Q: What does WC give for Pd4NbTi (Cmmm) (remark: doubtful: it includes the strain energy of another functional's geometry)?
A: The mixing enthalpy with respect to I4/mmm NbPd2 and I4/mmm TiPd2 is -11.99 meV per atom.